Simulation summary

Within HSE06 hybrid DFT, a Pb2SeTe(100) slab in #59 (8.8 Å film) is found to have an ionization energy of 4.89 eV.
A neutral Ga-on-In antisite (next to 1 Ga, 2 Se and 1 Te) in a sheet of In2Ga4Te5Se (36-atom cell) was studied in r2SCAN meta-GGA (remark: doubtful), where its ionization energy equals 5.36 eV.
a KRbS4Sb2(100) slab in #5 (19.0 Å film) was studied in TASK, where its ionization energy equals 4.85 eV.
Within HSE12, a BaCs2I4(010) slab in #12 (10.1 Å film) is found to have an ionization energy of 6.44 eV.
a CdCl6Rb2Sn(10-10) slab in #148 (6.6 Å film) was studied in rVV10, where its ionization energy equals 5.86 eV.
a CsInP2Zn(010) slab in #12 (8.3 Å film) was studied in BEEF-vdW, where its ionization energy equals 3.92 eV.
a Se3V2(010) slab in #2 (13.2 Å film) was studied in r2SCAN meta-GGA (remark: not the ground state), where its ionization energy equals 5.15 eV.
Within HSE06 hybrid DFT, a 2D form of AsClTe (remark: doubtful) is found to have an ionization energy of 5.78 eV.
Within HSE06 hybrid DFT, an AgOSeY(11-20) slab in #166 (3.9 Å film) is found to have an ionization energy of 5.79 eV.
Within GGA-PBEsol, a sheet of ScSbSe3 is found to have an ionization energy of 5.33 eV.
Within r²SCAN+rVV10, an O8Pb2Ti3(110) slab in #12 (16.0 Å film) is found to have an ionization energy of 5.42 eV.
Within HLE17, the (11-20) surface of ScBN2 in P3m1 (6.1 Å film) is found to have an ionization energy of 3.73 eV.